When C₄H₆AgN₃ in Pna2₁, no. 33 is calculated with r2SCAN+rVV10, the electrons per atom (filled shells, Ag 4d) is 9.8, the band centre from the valence band top (filled shells, Ag 4d) is -2.45 eV, the electrons per atom (filled shells, C 2p) is 2.8, the band centre from the valence band top (filled shells, C 2p) is -5.46 eV, the electrons per atom (filled shells, N 2p) is 3.6 and the band centre from the valence band top (filled shells, N 2p) is -4.74 eV.

We ran r²SCAN on Zr$_{2}$CuGa$_{2}$ in P4/mbm and found that its interband ε2 (3 eV) is 13 and its interband ε2 (5 eV) is 8.8.

When CaZrTeO6 in P-31c is calculated with r²SCAN, the nearest neighbours (Te–O) is 1.93 Å, the nearest neighbours (Zr–O) is 2.11 Å and the nearest neighbours (Ca–O) is 2.41 Å.

We ran r²SCAN on EuIr$_{4}$B$_{4}$ in P4$_{2}$/n and found that its net moment is 0.0 μB per atom.

We ran r2SCAN+rVV10 shifted to the HSE06 gap on C$_{12}$H$_{24}$N$_{3}$O$_{12}$Tb in R3 (remark: 4f levels left out) and found that its onset of direct absorption at 1 per μm is 6.71 eV, its theoretical onset above band gap is 0.08 eV, its onset of direct absorption at 10 per μm is 6.76 eV, its direct absorption at 589 nm is 0.00 per μm and its efficiency of an ideal solar cell 0.5 μm thick by direct absorption is 0.0 %.

When CsRb$_{2}$TiF$_{7}$ in P4/mbm is calculated with r2SCAN with spin–orbit coupling, the r2SCAN gap with the coupling is 3.44 eV.

When Ca$_{2}$PdGa$_{3}$Al$_{4}$ in P-4m2 is calculated with r²SCAN, the electrons per atom (filled shells, Al 3p) is 2.2 and the band centre from the Fermi level (filled shells, Al 3p) is -3.47 eV.

We ran r2SCAN+rVV10 on YScSe$_{3}$ in C2/m and found that its energy of formation is -2.1 eV per atom.

We ran r²SCAN on Y$_{3}$Sc$_{2}$Rh$_{3}$ in Cmcm and found that its mean Bader basin volume (Y) is 17.9 Å³, its mean Bader basin volume (Sc) is 12.2 Å³ and its mean Bader basin volume (Rh) is 32.9 Å³.

We ran r²SCAN on Sr$_{2}$Ir$_{3}$O$_{8}$ in C2/m and found that its mean electron mass is 2.70 electron masses.

We ran r²SCAN on Fe$_{2}$B in Fddd and found that its plasma frequency is 3.70 eV, its rms Fermi velocity is 2.96 ×10⁵ m/s, its resistivity times mean free path is 13.1 ×10⁻¹⁶ Ω m², its lowest plasma frequency is 3.37 eV, its highest plasma frequency is 3.91 eV and its resistivity times mean free path along best axis is 11.5 ×10⁻¹⁶ Ω m².

We ran r²SCAN on V3AsTe3 in P63/m and found that its shear modulus is 38.0 GPa, its Young's modulus is 88.1 GPa, its Poisson ratio is 0.16, its density is 5.96 g/cm³, its hydrostatic bulk modulus is 42.6 GPa and its universal anisotropy index is 0.15.

When HfTaB4 in Immm is calculated with r²SCAN, the unscreened plasma energy of free electrons is 7.22 eV, the least unscreened plasma energy over polarisations is 6.83 eV, the lowest plasmon is 22.82 eV, the plasmonic quality −ε1/ε2 at 633 nm is 0.52, the sunlight absorbed by an opaque piece is 33 % and the daylight through a 10 nm film is 31 %.

When Fe$_{4}$OF$_{7}$ in Cm is calculated with r2SCAN+U, the other spins edge below the valence band top is 0.41 eV and the other spins edge above the conduction band bottom is 1.80 eV.

We ran r2SCAN+rVV10 on Mg$_{2}$In$_{5}$Bi$_{5}$ in C2/m and found that its states at the Fermi level per eV per atom of its element (In 5s) is 0.15, its states at the Fermi level per eV per atom of its element (In 5p) is 0.20, its states at the Fermi level per eV per atom of its element (Bi 6s) is 0.025 and its states at the Fermi level per eV per atom of its element (Bi 6p) is 0.33.

When Y$_{5}$Sn$_{2}$Si$_{2}$ in Cmce is calculated with r²SCAN (remark: metallic, and in good metals electrons carry most of the heat), the bulk over shear modulus is 1.96, the longitudinal sound speed is 4.53 km/s, the transverse sound speed is 2.50 km/s, the mean sound speed is 2.78 km/s, the Debye temperature is 279 K and the minimum lattice thermal conductivity is 0.60 W/(m K).

When Hg4AsI5 in Cmce is calculated with r2SCAN+rVV10, the mean Bader charge (Hg) is 0.35 e, the mean Bader charge (As) is 0.08 e and the mean Bader charge (I) is -0.29 e.

We ran r²SCAN on Au2PdSn in I-4m2 and found that its permittivity at 633 nm (ε1) is -8.6 and its permittivity at 633 nm (ε2) is 18.

When CuBr$_{2}$ in C2/m is calculated with HSE, the theoretical band gap is 1.6 eV.

When Cs3Sr2UTe6 in C2/m is calculated with r2SCAN+rVV10, the energy above hull is 6 meV/atom, the cohesive energy is 3.75 eV/atom, the density is 5.17 g/cm³ and the formation energy with spin-orbit coupling is -1.487 eV/atom.

We ran r²SCAN on ZnAu$_{2}$O$_{4}$ in I4$_{1}$/amd and found that its theoretical least direct gap is 1.76 eV and its theoretical band gap with spin-orbit coupling is 1.16 eV.

We ran r²SCAN on ScZr$_{3}$Al$_{8}$ in P3m1 and found that its absorption of a small sphere in water (400 to 700 nm) is 11 μm²/μm³ and its absorption of a small sphere in water (700 to 1350 nm) is 4.0 μm²/μm³.

We ran HSE on KLiY$_{2}$O$_{4}$ in Cmcm and found that its theoretical band gap is 5.2 eV.

We ran r2SCAN+rVV10 on C$_{11}$H$_{17}$F$_{3}$N$_{2}$O$_{2}$ in P-1 and found that its mean Bader charge (C) is 0.47 e, its mean Bader charge (H) is 0.10 e, its mean Bader charge (O) is -1.22 e, its mean Bader charge (N) is -1.21 e and its mean Bader charge (F) is -0.68 e.